{"formula": "AgMnNaTe₂", "sg": "Cm", "case": "at 1 GPa", "xc": "r2SCAN", "distance from Mn to its farthest first-shell neighbor [Å]": 3.134, "(V − V0)/V0 [%]": -3.222}
{"formula": "Mg2Mn2S3Se", "sg": "Cm", "case": "+2% uniaxial strain along [001]", "xc": "HSE06", "distance from Mn to its farthest first-shell neighbor [Å]": 2.537, "⟨ε⊥⟩ [%]": -0.658}
{"formula": "InMn₅", "sg": "Cmmm", "case": "uniaxially strained by -2% along [010]", "xc": "PBEsol", "distance from Mn to its farthest first-shell neighbor [Å]": 2.726, "⟨ε⊥⟩ [%]": 0.711}
{"formula": "B₄Mn₃", "sg": "Immm", "case": "at 8 GPa", "xc": "r2SCAN", "distance from Mn to its farthest first-shell neighbor [Å]": 2.338, "(V − V0)/V0 [%]": -3.205}
{"formula": "MnFe4Pt3", "sg": "Pm", "case": "-2% biaxial strain in the (001) plane", "xc": "PBEsol", "distance from Mn to its farthest first-shell neighbor [Å]": 2.788, "(001) out-of-plane strain [%]": 1.453}
{"formula": "Ga₉Mn₃Y", "sg": "C2/m", "case": "uniaxially strained by +3% along [001]", "xc": "PBEsol", "distance from Mn to its farthest first-shell neighbor [Å]": 2.680, "⟨ε⊥⟩ [%]": -1.021}
{"formula": "CoFe₂Mn₃", "sg": "P2/m", "case": "at 8 GPa", "xc": "PBEsol", "distance from Mn to its farthest first-shell neighbor [Å]": 2.424, "(V − V0)/V0 [%]": -2.706}
{"formula": "Co₂MnPt₈", "sg": "C2/m", "case": "(100)-plane biaxial strain: -1%", "xc": "PBEsol", "distance from Mn to its farthest first-shell neighbor [Å]": 2.752, "(100) out-of-plane strain [%]": 1.177}
{"formula": "manganese aluminum boride MAB phase", "sg": "Cmmm", "case": "uniaxially strained by +2% along [001]", "xc": "PBEsol", "distance from Mn to its farthest first-shell neighbor [Å]": 2.165, "⟨ε⊥⟩ [%]": -0.358}
{"formula": "CrMn3Ni2", "sg": "Amm2", "xc": "r2SCAN", "distance from Mn to its farthest first-shell neighbor [Å]": 2.533}
{"formula": "MnNiPd", "sg": "C2/m", "case": "at 2.5 GPa", "xc": "r2SCAN", "distance from Mn to its farthest first-shell neighbor [Å]": 2.807, "(V − V0)/V0 [%]": -1.559}
{"formula": "FeMn₅", "sg": "Cm", "case": "(100)-plane biaxial strain: -0.8%", "xc": "r2SCAN", "distance from Mn to its farthest first-shell neighbor [Å]": 2.477, "(100) out-of-plane strain [%]": 0.675}
{"formula": "MnNi2", "sg": "C2/m", "case": "+0.75% uniaxial strain along [010]", "xc": "r2SCAN", "distance from Mn to its farthest first-shell neighbor [Å]": 2.549}
{"formula": "Co₃MnPd", "sg": "Imm2", "case": "(010)-plane biaxial strain: -1.2%", "xc": "PBEsol", "remark": "doubtful", "distance from Mn to its farthest first-shell neighbor [Å]": 2.556, "(010) out-of-plane strain [%]": 1.406}
{"formula": "Al₄C₄FeMnMo₆", "sg": "Cm", "case": "uniaxially strained by +0.8% along [010]", "xc": "PBEsol", "distance from Mn to its farthest first-shell neighbor [Å]": 1.941, "⟨ε⊥⟩ [%]": -0.194}
{"formula": "MnRu₃", "sg": "Pmmn", "xc": "r2SCAN", "distance from Mn to its farthest first-shell neighbor [Å]": 2.705}
{"formula": "MnTaSe3", "sg": "P21/m", "case": "at 1 GPa", "xc": "rVV10", "distance from Mn to its farthest first-shell neighbor [Å]": 3.030, "(V − V0)/V0 [%]": -2.470}
{"formula": "TiMnO4", "sg": "P21/c", "case": "+2% biaxial strain in the (001) plane", "xc": "r2SCAN", "distance from Mn to its farthest first-shell neighbor [Å]": 1.945, "(001) out-of-plane strain [%]": -1.381}
{"formula": "CrB-type manganese monoboride", "case": "(010)-plane biaxial strain: -1.6%", "xc": "PBEsol", "distance from Mn to its farthest first-shell neighbor [Å]": 2.194, "(010) out-of-plane strain [%]": 1.035}
{"formula": "Ba₂MnSe₄", "sg": "Fmmm", "case": "uniaxially strained by -2% along [100]", "xc": "r2SCAN", "remark": "not the ground state", "distance from Mn to its farthest first-shell neighbor [Å]": 2.590, "⟨ε⊥⟩ [%]": 0.515}
{"formula": "Mn₂N₃Sr", "sg": "Cmcm", "case": "(010)-plane biaxial strain: -2.25%", "xc": "r2SCAN", "distance from Mn to its farthest first-shell neighbor [Å]": 1.917, "(010) out-of-plane strain [%]": 2.577}
{"formula": "ordered MnSe₀.₅Te₀.₅", "sg": "Pmmn", "case": "(001)-plane biaxial strain: +2%", "xc": "r2SCAN", "remark": "not the ground state", "distance from Mn to its farthest first-shell neighbor [Å]": 2.968, "(001) out-of-plane strain [%]": -1.334}
{"formula": "MnNi₅RhTa", "sg": "Pmmm", "xc": "r2SCAN", "distance from Mn to its farthest first-shell neighbor [Å]": 2.583}
{"formula": "AgMnS₄Ti", "sg": "Imma", "case": "(001)-plane biaxial strain: +1.5%", "xc": "r2SCAN", "distance from Mn to its farthest first-shell neighbor [Å]": 2.581, "(001) out-of-plane strain [%]": -2.374}